Simulation summary

* Cu2 La2 Rh1 (space group C2/m): r2SCAN meta-GGA shortest Cu–Cu distance 2.42 angstrom, shortest Rh–Cu distance 2.57 angstrom, shortest La–Rh distance 2.91 angstrom
* Zr5Bi4 (space group I4/m): r2SCAN+rVV10 shortest Zr–Bi distance 3.01 angstrom, shortest Zr–Zr distance 3.21 angstrom